DFT results

1. clean W(110), band of the bend of CH bonded to two C and Ru (mixed with the C-C stretch of CH bonded to two C and Ru; the 4th highest in wavenumber of 6 such; 2 modes per cell) at the reacting site after the step RuCp2 → Ru(C5H5)* + C5H5*, A_cell = 1.1 nm²: r2SCAN+rVV10 (remark: the product may have lower forms) share of the named motion in the band 56 %
2. Ge-O bond cleavage of GeH3-OH by aqueous OH⁻, associative attack at 1 molar etchant, with 3 more water molecules included explicitly: r2SCAN-D4/SMD//B3LYP-D4 (remark: this method missed its lab check; the change with temperature is unreliable) log10 of the Eyring rate per bond in s⁻¹ (80 °C, 1 mol/L of etchant) 6.7
3. α-cristobalite SiO2(101) with 4.9 single silanols per nm², surface O atom (bonded to H and Si, and to Al of the adsorbate; 0.1 Å below the adsorbate-free surface's top heavy atom) beside the adsorbed product of the step O-AlEt2* + O3 → O-AlEt(OOOEt)* (earlier: AlEt3 monomer binds at O-H and loses Et as C2H6), coverage 0.61 per nm²: PBEsol ΔSCF on r2SCAN+rVV10 geometries (remark: its lab check passed, but had no case like this; the product may have lower forms) core-level O 1s binding energy (from the vacuum level of the adsorbate-free surface, calibrated to one measured line) 539.79 eV, core-level O 1s binding-energy shift (relative to the substrate's own line) 1.85 eV
4. rutile GeO2 (P42/mnm), K on Ge's site: DD-RSH-CAM (remark: a charge may not be stable) zero phonon line (hole capture at charge -2) 2.73 eV, relaxation energy (hole capture at charge -2) 1.46 eV, mean phonon energy (hole capture at charge -2) 59 meV, lower bound on the Huang Rhys factor (hole capture at charge -2) 24.7, classical barrier to nonradiative capture (hole capture at charge -2) 0.28 eV, emission peak if radiative (hole capture at charge -2) 1.27 eV
5. pyrrole adsorbed on Si(111), with one H on each top Si atom, non-dissociative adsorption, θ = 0.87 nm⁻²: r2SCAN+rVV10 shortest nonbonded distance from adsorbate C to surface H 2.68 Å
6. amorphous In2O3 (a-In2O3), In atom (bonded to 5 O; 3.02 Å from the defect) at an O vacancy (charge +2; the missing O was bonded to 4 In; nearest metals In at 2.1 Å, In at 2.1 Å, In at 2.6 Å, In at 3.0 Å and In at 3.5 Å): LAK on r2SCAN geometries (remark: such values missed their lab check, which had only other elements; a learned potential made the glass) quadrupole coupling C_Q of ¹¹⁵In -367 MHz
7. Al(C2H5)3 + RuF5 → Al(C2H5)3F + RuF4 reaction with all species adsorbed on Al/Ru-terminated RuAl(110): optB88-vdW//rev-vdW-DF2 (remark: this method puts whole depositions too far uphill; a bond is so stretched that an adsorbate may be little more than its pieces) reaction energy (each species adsorbed separately) -1.26 eV
8. HfO2:Sc (Pca2₁, 6.25% cation-site substitution, 1.56% of O sites vacant for charge balance), -2% biaxial strain relative to the polar phase's (111) plane, lowest-energy orientation for this phase, one Hf30Sc2O63 SQS cell: r2SCAN+rVV10 mean Bader charge of Sc 2.11 e, mean Bader charge of Hf 2.72 e, mean Bader charge of O -1.36 e
9. F-covered Si0.5Ge0.5(100) surface (2×1, 1 F on each dimer atom), etch step H(g) → H (on the site's neighbour Si), with the surface's Si-Si parted (the first reaction of H• near the Ge-Si back bond of (*Ge)(*Si)(*SiF)GeF), near the site: one Si that starts bonded to Si at 2.34, Si at 2.37, Si at 2.37 and Ge at 2.40 Å, 1.22 nm² cell: r2SCAN+rVV10 (remark: one random arrangement of the alloy) change in the cell's outward dipole (with the products adsorbed, from the surface before the step) -0.05 e Å
10. one Zn atom on a free-standing 1H-MoTe2 monolayer with a top-bottom Te vacancy pair at the closest possible separation: RPBE on r2SCAN+rVV10 geometries (remark: not checked against measurements; the path didn't fully converge; may not be converged; a trap on the path costs more to leave; assumes that the spin changes freely; leaving the opening costs more) barrier to pass through the sheet from where it lands 0.66 eV
11. molybdenum monophosphide (P-6m2, hexagonal), freestanding (11-20) thin film (t = 0.65 nm), slab of 4 atomic layers, ordered N adlayer (5.6 atoms/nm²) on the top surface, 300 K, transport along [1-100]: PBEsol on rescaled r2SCAN geometries (remark: not checked against measurements; functionals differ widely on its moments) ballistic conductance per width 3.10 G₀/nm, ballistic conductance per cross-sectional area 0.374 ×10¹⁵ S/m², ratio to the bulk's ballistic conductance per area 0.603, ratio to the bulk's conductivity (at the same constant relaxation time) 0.198, share of the ballistic conductance in the majority spin channel 47 %, ratio to the clean film's ballistic conductance (along the same crystal direction) 0.960
12. amorphous In-Ga oxide (In:Ga = 1:2), In atom (neighbours O at 2.02, 2.07, 2.28, 2.28, 2.32 and 2.56 Å; nearest metal In at 3.07 Å; 3.96 Å from the defect) at an O vacancy (charge +2; the missing O was bonded to 1 In and 3 Ga; nearest metals Ga at 1.8 Å, Ga at 2.3 Å, In at 2.8 Å, Ga at 3.2 Å and Ga at 3.5 Å): r2SCAN (remark: not checked against measurements; a learned potential made the glass; without the cell's charged background, about 0.2 eV higher per unit of positive charge; with the core hole its sign may differ) initial-state In 1s binding-energy shift (relative to its element's mean in the defect-free film) 0.35 eV, initial-state In 1s binding-energy shift (relative to the same atom without the defect) 0.39 eV
13. H2O2 adsorption complex on clean Ta(110), coverage 0.81 per nm², reacted: split into 2 × OH (on Ta), 1 O-O bond opened: vdW-DF2 (remark: the same calculation in r2SCAN+rVV10 missed its lab check) reactive adsorption energy from the gas (negative if exothermic) -7.26 eV
14. film of HfO2 on SiO2-covered Si(110), O atom (bonded to 1 Si at 1.62 Å and 1 Hf at 1.95 Å with an angle of 144°; 4.9 Å from the defect's centre; 2.0 Å into the amorphous SiO2 from the SiO2/HfO2 interface nearest the channel's upper face) at an O vacancy (charge 0; 0.6 Å into the amorphous SiO2 from the SiO2/HfO2 interface nearest the channel's upper face) in a stack: HSE06 ΔSCF (remark: atoms' shifts narrowly missed their lab check; one small model of the interface) core-level O 1s binding-energy shift (relative to the same atom without the defect) -0.10 eV
15. second intermediate in the aqueous cleavage of the Si-Si bond of SiH2F-SiH3 (a cluster model of silicon) by water (helped by H3PO4), 3 further explicit waters, etchant at 1 mol/L, associative path; at this point: with the bond broken and a new group on the center: ωB97M-V/SMD//B3LYP-D4 intrinsic atomic orbital charge on the central Si 1.44 e, intrinsic atomic orbital charge on the leaving Si -0.20 e, Si-O Wiberg bond order (new bond) 0.79
16. tantalum disilicide (P6_222, hexagonal), vacancy-assisted Ga migration, at a Si lattice site with a paired Si vacancy, rich limits bounded by the pure elements or by spontaneously forming vacancies, no competing compounds included: optB86b-vdW on r2SCAN geometries (remark: the same calculation in r2SCAN missed its lab check; diffusion in real samples may be far faster) activation energy of diffusion with equilibrium vacancies (Ta-rich) 2.02 eV, activation energy of diffusion with equilibrium vacancies (Si-rich) 2.70 eV